Q: What does DFT (PBEsol) give for LuSc5Ta2O14 (C2, monoclinic) ((001) plane strained biaxially by +2.4%)?
A: The hole eff. mass (directional harmonic avg.) is 1.786 m₀, the elastic strain energy is 9.844 meV atom⁻¹ and the average in-plane stress (σ_xx + σ_yy)/2 (tensile > 0) is 5.876 GPa.

Q: What does r2SCAN meta-GGA give for Si5GeN8 (Cc, monoclinic) (+6.75% [001]/[010] shear strain) (remark: doubtful)?
A: The hole eff. mass (directional harmonic avg.) is 1.392 m₀.

Task: estimate the r2SCAN meta-GGA result for YLu2ScO6 (R3, rhombohedral).
Answer: hole eff. mass (directional harmonic avg.) 1.257 m₀

Q: What does revPBE give for ZrMoO5 (Pm, monoclinic) ((010) plane strained biaxially by +1%, remaining dimensions unchanged)?
A: The hole eff. mass (directional harmonic avg.) is 1.970 m₀, the elastic strain energy is 2.319 meV atom⁻¹ and the average in-plane stress (σ_xx + σ_yy)/2 (tensile > 0) is 2.505 GPa.

Task: estimate the DFT-LDA result for CdZn6O7 (C2/m) (remark: doubtful).
Answer: hole eff. mass (directional harmonic avg.) 0.742 m₀

Q: What does SCAN give for Cs2PtC2 (P-3m1, trigonal) (+4.5% uniaxial deformation along [0001]) (remark: doubtful)?
A: The hole eff. mass (directional harmonic avg.) is 0.509 m₀.

Task: estimate the DFT (PBE) result for Cs3LuH3Br3 (R3m, rhombohedral) (P = 1 GPa).
Answer: hole eff. mass (directional harmonic avg.) 1.701 m₀

Q: What does DFT (PBEsol) give for a sheet of In6Se5S (remark: doubtful)?
A: The hole eff. mass (directional harmonic avg.) is 4.017 m₀.

Task: estimate the r2SCAN+rVV10 result for Cd4HgS5 (Imm2, orthorhombic) ((001) plane strained biaxially by +3%, remaining dimensions unchanged).
Answer: hole eff. mass (directional harmonic avg.) 0.279 m₀, elastic strain energy 17.38 meV atom⁻¹ and average in-plane stress (σ_xx + σ_yy)/2 (tensile > 0) 3.463 GPa

Task: estimate the optB88-vdW result for hafnium zirconate (I41/a, tetragonal) (+0.5% uniaxial deformation along [001]) (remark: doubtful).
Answer: hole eff. mass (directional harmonic avg.) 1.253 m₀

Task: estimate the DFT (PBEsol) result for AgMg2GaSe4 (Pmn21, orthorhombic) ((010) plane strained biaxially by +3.6%, remaining dimensions unchanged).
Answer: hole eff. mass (directional harmonic avg.) 0.400 m₀, elastic strain energy 22.33 meV atom⁻¹ and average in-plane stress (σ_xx + σ_yy)/2 (tensile > 0) 3.725 GPa

Task: estimate the rev-vdW-DF2 result for NaLiNb2O6 (R3, rhombohedral) ((0001) plane strained biaxially by +1.2%).
Answer: hole eff. mass (directional harmonic avg.) 2.762 m₀